At the transition-state theory on optB88-vdW//r2SCAN+rVV10 level, the reaction O-H* + EtI → O-C2H5* + HI (EtI = iodoethane) on a-Al₂O₃ with a surface OH coverage of 7.2 per nm² (1.11 nm² cell, gas at 10 Pa) (remark: r2SCAN+rVV10 missed its lab check on sticking probabilities; one patch of a glass that a learned potential made; other bonds change too; the slab has a lower form) shows a log10 of the net rate per site in s⁻¹ at 150 °C, for this reaction in the absence of competing ones of -1.7, a log10 of the net rate per site in s⁻¹ at 250 °C, for this reaction in the absence of competing ones of -1.4, a log10 of the net rate per site in s⁻¹ at 350 °C, for this reaction in the absence of competing ones of -1.3 and a log10 of the net rate per site in s⁻¹ at 450 °C, for this reaction in the absence of competing ones of -1.1.